Computed values

When triclinic BaMg9Al3 [P-1, #2] is calculated with r2SCAN+SOC, the density of states within about 0.4 eV of the Fermi level is 0.374 states/eV per atom.

We ran optB86b-vdW on Bi at the Sb position in rhombohedral Mg8LaSb6 [R-3, #148] (substituted fraction x = 1/12) and found that its density of states within about 0.4 eV of the Fermi level is 0.230 states/eV per atom.

We ran HSE06 hybrid DFT on a neutral vacancy on the Zr sublattice (site 1 of 2) in hexagonal Zr4SnC2Sb [P-6m2, #187] (32 atoms per supercell) and found that its density of states within about 0.4 eV of the Fermi level is 0.326 states/eV per atom.

When Pd at the Au position (site 1 of 2) in trigonal AuIn2 [P31m, #157] (substituted fraction x = 1/9) is calculated with HSE06 hybrid DFT, the density of states within about 0.4 eV of the Fermi level is 0.337 states/eV per atom.

We ran TASK on Al substituting for Si (site 2 of 3) in Ru7Ge2Si5 [P4/mmm] (20% Al) and found that its density of states within about 0.4 eV of the Fermi level is 0.158 states/eV per atom.

We ran r2SCAN meta-GGA on tetragonal MnRh4NiGa2 [P4/mmm, #123] and found that its density of states within about 0.4 eV of the Fermi level is 0.458 states/eV per atom, its spin polarisation near the Fermi level is -30.24 % and its largest spin moment on one atom is 3.945 μB.

When tetragonal YInAl2 [P4/mmm, #123] is calculated with HSEsol, the density of states within about 0.4 eV of the Fermi level is 0.298 states/eV per atom.

We ran r2SCAN meta-GGA on rhombohedral AgAl7 [R-3m, #166] and found that its density of states within about 0.4 eV of the Fermi level is 0.330 states/eV per atom.

When neutral Al on the Ti site in cubic Ti6Ru7Al16 [Fm-3m, #225] (29 atoms per supercell) is calculated with r2SCAN meta-GGA, the density of states within about 0.4 eV of the Fermi level is 0.467 states/eV per atom.

We ran GGA-PBEsol on triclinic La3Zn8GaIn3 [P1, #1] (short dopant–dopant distance) and found that its density of states within about 0.4 eV of the Fermi level is 0.430 states/eV per atom.

We ran WC on Sr2CaAl9 [R-3m] and found that its density of states within about 0.4 eV of the Fermi level is 0.413 states/eV per atom.

When a neutral Pt-on-Mo antisite in Ti3Mo2Pt [P4/mmm] (24-atom cell) is calculated with GGA-PBEsol, the density of states within about 0.4 eV of the Fermi level is 0.820 states/eV per atom.

We ran GGA-PBEsol on a neutral N interstitial in Rh3Pt [Pm-3m] (32-atom cell) and found that its density of states within about 0.4 eV of the Fermi level is 1.458 states/eV per atom.

When trigonal HfZrCTe [P-3m1, #164] is calculated with BEEF-vdW, the density of states within about 0.4 eV of the Fermi level is 0.266 states/eV per atom.

We ran TM on a neutral vacancy on the Mg sublattice in cubic MgCo [Fd-3m, #227] (24 atoms per supercell) (remark: doubtful: the cells may differ in a second way, such as a distortion that only some of them made, so their differences needn't come from the stated change) and found that its density of states within about 0.4 eV of the Fermi level is 0.881 states/eV per atom and its spin polarisation near the Fermi level is -49.06 %.

We ran OFR2 on Ga substituting for Co (site 1 of 2) in Sc4FeCo3 [I4/mmm] (1 in 12) and found that its density of states within about 0.4 eV of the Fermi level is 0.623 states/eV per atom.

When a neutral vacancy on the Nb sublattice in tetragonal Hf2NbAl [P4/mmm, #123] (32 atoms per supercell) is calculated with EV93, the density of states within about 0.4 eV of the Fermi level is 0.966 states/eV per atom.

When orthorhombic CaTi2O4 [Cmcm, #63] is calculated with r2SCAN+rVV10, the density of states within about 0.4 eV of the Fermi level is 0.420 states/eV per atom.

When triclinic ordered Hf1.5Zr6.5WP9 [P1, #1] (middle pair) is calculated with r2SCAN meta-GGA, the density of states within about 0.4 eV of the Fermi level is 0.450 states/eV per atom.

When As at the Nb position in β-diniobium carbide [P-31m, #162] (substituted fraction x = 1/18) is calculated with rev-vdW-DF2, the density of states within about 0.4 eV of the Fermi level is 0.469 states/eV per atom.

We ran r2SCAN meta-GGA on a neutral B interstitial in cubic Cu6InO8Cl [Fm-3m, #225] (32 atoms per supercell) and found that its density of states within about 0.4 eV of the Fermi level is 0.422 states/eV per atom.

When Si at the Se position (site 2 of 4) in 4Hc-tantalum diselenide (dopant: Si, 12.5%) is calculated with HSE06 hybrid DFT, the density of states within about 0.4 eV of the Fermi level is 0.493 states/eV per atom.

When As at the Al position (next to 2 Al and 10 Pt) in orthorhombic Pt5Al3 [Pbam, #55] (substituted fraction x = 1/12) is calculated with AM05, the density of states within about 0.4 eV of the Fermi level is 0.332 states/eV per atom.

We ran MS-PBEl on skutterudite LaRu4As12 and found that its density of states within about 0.4 eV of the Fermi level is 0.388 states/eV per atom.

When a neutral Mo vacancy in V2MoSi [Ama2] (32-atom cell) is calculated with r2SCAN+SOC, the density of states within about 0.4 eV of the Fermi level is 0.722 states/eV per atom.

We ran r2SCAN+D3(BJ) on orthorhombic La6Pd6Ag6Al11Ga [Cmm2, #35] and found that its density of states within about 0.4 eV of the Fermi level is 0.604 states/eV per atom.

We ran GGA-PBEsol on a neutral Si vacancy in Ni3Si [I4/mmm] (32-atom cell) (remark: doubtful: the average over energy may be far from the value at the Fermi level itself, and can even change the other way) and found that its density of states within about 0.4 eV of the Fermi level is 0.979 states/eV per atom.

We ran r2SCAN+SOC on Cd at the In position in L21 HfAu2In (substituted fraction x = 1/8) and found that its density of states within about 0.4 eV of the Fermi level is 0.273 states/eV per atom.

We ran HSE06 hybrid DFT on Sb substituting for P (9-fold site) in MgCo6P4 [P-6m2] (1 in 12) and found that its density of states within about 0.4 eV of the Fermi level is 0.395 states/eV per atom.

We ran SCAN+rVV10 on tetragonal V2Cr3 [I4/mmm, #139] and found that its density of states within about 0.4 eV of the Fermi level is 0.740 states/eV per atom.

When Bi substituting for Ti (site 2 of 3) in Ti2CrN3 [C2/m] (25% Bi) is calculated with AM05, the density of states within about 0.4 eV of the Fermi level is 0.467 states/eV per atom, the spin polarisation near the Fermi level is 23.45 %, the net spin moment of the cell is 4.809 μB and the largest spin moment on one atom is 2.363 μB.

We ran r2SCAN meta-GGA on tetragonal Sc4CS3 [I4/mmm, #139] and found that its density of states within about 0.4 eV of the Fermi level is 0.347 states/eV per atom.